With DFT (PBEsol), we obtain for substitutional Hf (Nb site) at the 1/2⟨111⟩ dislocation of edge character in Nb (space group Im-3m) (Burgers vector 1/2⟨111⟩, line along ⟨112⟩, glide plane (110), one defect per 8.0 Å of line) a distance from Hf to its nearest atom (at the core) of 2.86 Å, a Löwdin charge of Hf (at the core) of 0.04 e, a distance of its best site from the core's centre of 1.8 Å and an excess Voronoi volume of its best site in the clean core of 12.2 %.
Calculations on substitutional Hf on the Si site at the 90° Shockley partial dislocation in Si (space group Fd-3m) (Burgers vector 1/6⟨112⟩, line along ⟨110⟩, glide plane (111), core structure: glide set, with the double-period reconstruction, one defect per 15.4 Å of line) with r2SCAN meta-GGA yield a distance from Hf to its nearest atom (in the bulk, charge 0) of 2.58 Å, a Löwdin charge of Hf (in the bulk, charge 0) of 0.87 e and a relaxation volume (in the bulk, charge 0) of 14.7 Å³.